First-principles data

Formula & Space group & System & Functional & Remark & Activation energy for diffusion with a frozen-in vacancy concentration [eV] \\
\hline
Ti2N & P42/mnm & Hf migration by the vacancy mechanism, on Ti's site, paired with a vacancy of Ti & optB86b-vdW on r²SCAN geometries & the same calculation in r2SCAN missed its lab check & 2.14 \\
TiB$_{2}$ & P6/mmm, #191 & vacancy-mediated tin diffusion, occupying the Ti lattice site, associated with a missing Ti atom & RPBE on r²SCAN geometries & the same calculation in r2SCAN missed its lab check; may not be converged with the cell's size; an upper bound & 4.92 \\
HfN & Fm$\bar{3}$m, #225 & vacancy-mediated antimony diffusion, occupying the N lattice site, associated with a missing N atom & optB86b-vdW on r²SCAN geometries & the same calculation in r2SCAN missed its lab check & 2.88 \\
TaB$_{2}$ & P6/mmm, #191 & vacancy-mediated platinum diffusion, occupying the Ta lattice site, associated with a missing Ta atom & PBEsol on r²SCAN geometries & the same calculation in r2SCAN missed its lab check & 4.84 \\
Ni3Si & Pm-3m & Hf migration by the vacancy mechanism, starting from Hf on Ni's site and a vacancy of Ni, whose lowest pair has Hf moved to Si's site & r2SCAN meta-GGA & this method missed its lab check; an upper bound & 0.73 \\
TaN & P$\bar{6}$m2, #187 & vacancy-mediated sodium diffusion, occupying the Ta lattice site, associated with a missing Ta atom & PBEsol on r²SCAN geometries & the same calculation in r2SCAN missed its lab check; a structure wasn't relaxed in its final electronic state & 2.21 \\
TiC & Fm$\bar{3}$m, #225 & vacancy-mediated iridium diffusion, occupying the Ti lattice site, associated with a missing Ti atom & optB86b-vdW on r²SCAN geometries & the same calculation in r2SCAN missed its lab check & 5.70 \\
MoN & Pnma, #62 & vacancy-mediated magnesium diffusion, Mo-site substitution plus Mo vacancy, b < c < a cell convention & RPBE on r²SCAN geometries & the same calculation in r2SCAN missed its lab check; the perfect host can distort, which makes this less sure; a structure wasn't relaxed in its final electronic state & 2.52 \\
Ti5Si3 & P63/mcm & In migration by the vacancy mechanism, on Ti's site, paired with a vacancy of Ti & RPBE on r²SCAN geometries & the same calculation in r2SCAN missed its lab check; an upper bound & 2.22 \\
RuSi & Pm$\bar{3}$m, #221 & vacancy-mediated palladium diffusion, occupying the Si lattice site, associated with a missing Si atom & RPBE on r²SCAN geometries & the same calculation in r2SCAN missed its lab check; may not be converged with the cell's size & 2.88 \\
Ta2N & P-31m & Os migration by the vacancy mechanism, on Ta's site, paired with a vacancy of Ta & PBEsol on r²SCAN geometries & the same calculation in r2SCAN missed its lab check & 2.94 \\
NbAl$_{3}$ & I4/mmm, #139 & vacancy-mediated beryllium diffusion, occupying the Al lattice site, associated with a missing Al atom & PBEsol on r²SCAN geometries & the same calculation in r2SCAN missed its lab check & 1.29 \\
NiAl & Pm-3m & Sn migration by the vacancy mechanism, starting from Sn on Ni's site and a vacancy of Ni, whose lowest pair has Sn moved to Al's site & RPBE on r²SCAN geometries & the same calculation in r2SCAN missed its lab check; an upper bound & 1.74 \\
Ni2Al3 & P-3m1 & Ca migration by the vacancy mechanism, on Ni's site, paired with a vacancy of Ni & optB86b-vdW on r²SCAN geometries & the same calculation in r2SCAN missed its lab check; an upper bound & 0.81 \\
TiTaN$_{2}$ & I4$_{1}$/amd, #141 & vacancy-mediated gold diffusion, alloy with ordered site occupancy, diffusing atom at a N lattice site, forming a pair with a missing N atom & r2SCAN meta-GGA & this method missed its lab check & 2.57 \\
NiSi$_{2}$ & Fm$\bar{3}$m, #225 & vacancy-mediated iridium diffusion, occupying the Ni lattice site, associated with a missing Ni atom & RPBE on r²SCAN geometries & the same calculation in r2SCAN missed its lab check; an upper bound & 3.99 \\
ZrC & Fm-3m & Sn migration by the vacancy mechanism, on Zr's site, paired with a vacancy of Zr & r2SCAN meta-GGA & this method missed its lab check; a lower path may be missing & 3.26 \\
NbB2 & P6/mmm & Al migration by the vacancy mechanism, on Nb's site, paired with a vacancy of Nb & optB86b-vdW on r²SCAN geometries & the same calculation in r2SCAN missed its lab check & 5.06 \\
NiSi & Pnma, #62 & vacancy-mediated osmium diffusion, replacing nickel, paired with a nickel vacancy, b the shortest and c the longest axis & RPBE on r²SCAN geometries & the same calculation in r2SCAN missed its lab check & 2.82 \\
IrSi & Pnma, #62 & vacancy-mediated rhodium diffusion, replacing iridium, paired with an iridium vacancy, b the shortest and c the longest axis & optB86b-vdW on r²SCAN geometries & the same calculation in r2SCAN missed its lab check; an upper bound & 2.65 \\
RuAl & Pm$\bar{3}$m, #221 & vacancy-mediated rhenium diffusion, from substitutional Re on the Ru sublattice plus an Ru vacancy, the most stable pair having Re on an Al site & RPBE on r²SCAN geometries & the same calculation in r2SCAN missed its lab check; an upper bound & 2.00 \\
V$_{2}$AlC & P6$_{3}$/mmc, #194 & vacancy-mediated tungsten diffusion, occupying the Al lattice site, associated with a missing Al atom & RPBE on r²SCAN geometries & the same calculation in r2SCAN missed its lab check & 1.36 \\
VN & P-6m2 & Si migration by the vacancy mechanism, on V's site, paired with a vacancy of V & RPBE on r²SCAN geometries & the same calculation in r2SCAN missed its lab check; a structure wasn't relaxed in its final electronic state & 1.89 \\
PtAl2 & Fm-3m & W migration by the vacancy mechanism, on Al's site, paired with a vacancy of Al & r2SCAN meta-GGA & this method missed its lab check & 1.67 \\
MoP & P$\bar{6}$m2, #187 & vacancy-mediated niobium diffusion, occupying the Mo lattice site, associated with a missing Mo atom & RPBE on r²SCAN geometries & the same calculation in r2SCAN missed its lab check; a structure wasn't relaxed in its final electronic state & 3.89 \\
Ta$_{2}$C & P$\bar{3}$m1, #164 & vacancy-mediated scandium diffusion, occupying the Ta lattice site, associated with a missing Ta atom & PBEsol on r²SCAN geometries & the same calculation in r2SCAN missed its lab check & 3.07 \\
RhSi & Pnma, #62 & vacancy-mediated silver diffusion, replacing silicon, paired with a silicon vacancy, b the shortest and c the longest axis & RPBE on r²SCAN geometries & the same calculation in r2SCAN missed its lab check & 0.36 \\
IrAl & Pm-3m & Li migration by the vacancy mechanism, on Al's site, paired with a vacancy of Al & RPBE on r²SCAN geometries & the same calculation in r2SCAN missed its lab check; may not be converged with the cell's size; an upper bound & 2.62 \\
HfC & Fm-3m & Mg migration by the vacancy mechanism, on Hf's site, paired with a vacancy of Hf & optB86b-vdW on r²SCAN geometries & the same calculation in r2SCAN missed its lab check; a lower path may be missing & 3.37 \\
TiSi & Pnma, #62 & vacancy-mediated aluminum diffusion, Si-site substitution plus Si vacancy, b < c < a cell convention & r2SCAN meta-GGA & this method missed its lab check & 3.09 \\
NbSi2 & P6222 & Y migration by the vacancy mechanism, on Nb's site, paired with a vacancy of Nb & r2SCAN meta-GGA & this method missed its lab check; an upper bound & 4.46 \\
Ti$_{2}$CN & I4$_{1}$/amd, #141 & vacancy-mediated cadmium diffusion, alloy with ordered site occupancy, diffusing atom at a Ti lattice site, forming a pair with a missing Ti atom & PBEsol on r²SCAN geometries & the same calculation in r2SCAN missed its lab check & 4.27 \\